crystal  symmetry  system  theory  remark  result
cupromolybdite (Mo2Cu3O9)  -  -  Boltzmann equation in r2SCAN+U  -  mean fractional linewidth ⟨Γ/ω⟩ at T = 300 K from the r2SCAN+U phonon Boltzmann equation 12.58 %
rhombohedral dysprosium magnesium chromium sulfide DyMg2Cr3S8  No. 166  -  HSE  4f levels left out  calculated energy gap 2.5 eV
monoclinic CdGeO3  No. 15  -  AMSET without the carriers' screening of phonons (r2SCAN's bands fitted to HSE06's, with spin-orbit coupling)  -  relative contribution of polar optical phonons to electron scattering in the pure crystal at 900 K 99 %; best-to-worst-axis S²σ ratio at 900 K from AMSET, at the electron concentration that maximizes the best-axis S²σ 1.1; (S²σ)_max along the best-performing axis (n-type, T = 900 K, AMSET) 2.7 μW/(cm K²); n-type electrical conductivity from AMSET at a carrier density of 10¹⁹ cm⁻³ and T = 900 K 19 S/cm; electron mobility at n = 10¹⁹ cm⁻³ and 900 K (AMSET) 12 cm²/Vs
tetragonal K3NbO8  No. 121  (101) facet  r²SCAN  -  surface energy per unit area 0.3 J m-2
triclinic copper chloride CuCl2  No. 2  -  r2SCAN+rVV10  -  bulk modulus 23 GPa
hexagonal niobium nitride Nb5N6  No. 193  -  r²SCAN  -  shear modulus G 166 GPa; modulus of elasticity 419 GPa
triclinic zinc cobalt iron oxide ZnCo3Fe8O16  No. 1  -  r2SCAN+U  -  formation energy per atom -1.6 eV per atom
Sc3TiN4  Cmmm  pair: Sc Ti  a learned potential, in random cells that it relaxed and DFT didn't  -  chemical ordering energy from an ML potential on its own optimized structures, without DFT reoptimization 1 meV atom⁻¹